derived from a search for surface states (r2SCAN+rVV10) gives PoO(TeO3) in Pnma (remark: may differ on a face or cut of like energy) a semilocal Eg(surface)/Eg(bulk) of 98 %.

derived from a search for surface states (r2SCAN+rVV10) predicts that Ag2BeSiSe2S2 in Pc has a semilocal Eg(surface)/Eg(bulk) of 97 %.

derived from a search for surface states (r2SCAN) gives h-MgO a semilocal Eg(surface)/Eg(bulk) of 96 %.

derived from a search for surface states (r2SCAN) gives BaMg3Ga2Ge2O10Cl2 in P21/m a semilocal Eg(surface)/Eg(bulk) of 97 %.